crystal & symmetry & case & functional & remark & result & measured \\
\hline
rhombohedral CuAlTi$_2$O$_6$ & R3, no. 146 & - & PBE & - & cell length a 5.054 Å; lattice constant c 13.63 Å; mass density 4.664 g/cm^3; mean nearest-neighbor separation 1.909 Å; average distance from Ti to its 6 nearest neighbors 2.005 Å & - \\
tetragonal SrScSi$_4$ & I$\bar{4}$m2, no. 119 & (100) surface, thickness t = 8.4 Å & PBEsol & - & work function 3.4 eV & - \\
orthorhombic hafnium(IV) silicate & Cmmm, no. 65 & (010) surface, thickness t = 13.0 Å & PBE & doubtful: it includes the strain energy of another functional's geometry & surface formation energy 1.2 J/m2 & - \\
monoclinic Mg$_2$Zn$_2$STe$_3$ & Cm, no. 8 & (010) surface, thickness t = 8.5 Å & PET-OMAD-S (machine-learned potential) & - & surface formation energy 0.3 J/m2 & - \\
trigonal WMoS$_2$Se$_2$ & P3m1, no. 156 & neutral point defect Se$_{W}$, 24-atom supercell, referenced to the pure elements & PET-MAD-S 1.6+D3(BJ) (machine-learned potential) & - & defect formation enthalpy ΔH$_f$ 5.5 eV & - \\
monoclinic In$_3$Al$_2$GaN$_6$ & Cm, no. 8 & - & r²SCAN & - & electron effective mass m* 0.16 m0 & - \\
orthorhombic TaNb$_2$Ge$_6$ & C222, no. 21 & - & PET-MAD-S 1.6 (machine-learned potential) & - & polycrystalline shear modulus in the Voigt-Reuss-Hill approximation 115.9 GPa; VRH-averaged elastic modulus E 272.2 GPa; highest phonon frequency at q = 0 for the cell used in the calculation 252.9 cm^-1; excess enthalpy over a mechanical mixture of P6222 TaGe$_2$ and P6222 NbGe$_2$ 0.066 meV per atom; Poisson's ratio (Voigt–Reuss–Hill average) 0.174; polycrystalline longitudinal elastic wave velocity v$_l$ 5.645 km/s & - \\
rhombohedral Ta$_4$C$_3$ & R3m, no. 160 & - & r²SCAN & - & cell length a 3.121 Å; lattice constant c 30.69 Å & - \\
wurtzite SiGe & P6$_3$mc, no. 186 & - & PET-OMAD-S (machine-learned potential) & - & polycrystalline shear modulus in the Voigt-Reuss-Hill approximation 47.14 GPa; VRH-averaged elastic modulus E 117.4 GPa; stiffness matrix element C11 143.6 GPa; stiffness matrix element C12 50.17 GPa; stiffness matrix element C13 34.60 GPa; stiffness matrix element C33 166.8 GPa & - \\
GeCr$_2$SiSe$_6$ & - & neutral point defect V$_{Cr}$ in a sheet, 30-atom supercell, referenced to the pure elements & PBE & - & defect formation enthalpy ΔH$_f$ 3.2 eV & - \\
HfSSe & P3m1 & sheet, 2 layers & PBE+rVV10L & - & conduction band minimum below the vacuum level 5.1 eV & - \\
trigonal InGaAsSb & P3m1, no. 156 & (11$\bar{2}$0) surface, thickness t = 10.7 Å & PBEsol & - & conduction band minimum below the vacuum level 4.1 eV & - \\
monoclinic SnPt$_2$S$_3$Se$_3$ & Cm, no. 8 & - & SCAN & doubtful: it includes the strain energy of another functional's geometry & E$_{form}$ -0.5 eV atom⁻¹ & - \\
In2SiS & R3m & neutral In-on-Si antisite, 28-atom cell & r²SCAN & - & DOS near E$_F$ (about ±0.4 eV) 0.213 states/eV per atom & - \\
tetragonal RuNiSi$_4$ & P4/mmm, no. 123 & (101) surface, thickness t = 9.6 Å & PBE & - & work function 5.0 eV & - \\
rhombohedral VCr$_2$AlO$_6$ & R3, no. 146 & - & PBE & not the ground state & maximum local spin moment 2.437 μB & - \\
monoclinic BaSr$_3$O$_2$I$_4$ & Cm, no. 8 & - & PBE+D3 & - & electron effective mass m* 0.32 m0 & - \\
SnSi3O8 & Cmmm & Ag substituting for Si (site 2 of 2), 1 in 6 & LDA & doubtful & total spin magnetic moment of the cell 0.500 μB; maximum local spin moment 0.167 μB & - \\
MoSi2-type Hf$_2$Cu & I4/mmm, no. 139 & (001) surface, thickness t = 11.2 Å & PBE & - & work function 3.9 eV & - \\
rhombohedral YScIn$_2$N$_4$ & R$\bar{3}$m, no. 166 & - & LDA & doubtful: it includes the strain energy of another functional's geometry & E$_{form}$ -1.1 eV atom⁻¹ & - \\
tetragonal CaCuF$_4$ & I4/mcm, no. 140 & neutral point defect V$_{Cu}$, 24-atom supercell, referenced to the pure elements & PBE & doubtful & defect formation enthalpy ΔH$_f$ 4.9 eV & - \\
monoclinic GeSiO$_4$ & P2$_1$, no. 4 & (001) surface, thickness t = 21.1 Å & PBEsol & - & ionization energy 8.1 eV & - \\
zinc-blende cadmium(II) selenide & - & (110) surface, thickness t = 10.8 Å & HSE06@PBE & - & calculated electronic band gap 2.0 eV & bulk CdSe (zincblende, F-43m): band gap 1.7 eV (300 K) \\
trigonal Ga$_3$AlN$_4$ & P3m1, no. 156 & (11$\bar{2}$0) surface, thickness t = 4.8 Å & PBE & - & surface formation energy 1.9 J/m2 & - \\